DFT results

When cubic Ca3Lu (Pm-3m) is calculated with r2SCAN, the volume is 39.0 Å³/atom.